Computed values

CaMgRh2Ge2 (space group C2/m), neutral Mg vacancy, 24-atom cell; LDA; average DOS within approximately ±0.4 eV of the Fermi level: 0.476 states/eV per atom
Mo2CrMn3 (space group R-3m), neutral Mo-on-Cr antisite, 24-atom cell; r²SCAN; average DOS within approximately ±0.4 eV of the Fermi level: 1.226 states/eV per atom
triclinic ZnCu4Ge (space group P-1); r²SCAN; average DOS within approximately ±0.4 eV of the Fermi level: 0.256 states/eV per atom
Yb2Si2O7 (space group C2/m), N substituting for O (site 1 of 3), 7.14% N; PBEsol; average DOS within approximately ±0.4 eV of the Fermi level: 2.836 states/eV per atom